First-principles data

compound	system	theory	remark	result
Si-I	Al_Si–C_i complex, N↑ − N↓ equivalent to 0 μB at q = +1 and 1 μB at q = 0, higher-lying local minimum at q = +1	HSE06 hybrid DFT	the same atoms are lower as another defect; one charge would lose its carrier to a band	charge-state transition level (+1/0) referenced to the VBM -0.08 eV; donor ionization energy (+1/0) 1.22 eV
β-ZrF4(100) bearing one additional ZrF4 unit	reaction Zr(CH3COO)* + F* + CH3COOH(g) → Zr(CH3COO)2* + HF(g) at the added Zr atom (originally bonded to 6 F), surface unit cell of 1.54 nm²	rev-vdW-DF2//r²SCAN+rVV10	not checked against measurements	energy change on ligand uptake -0.33 eV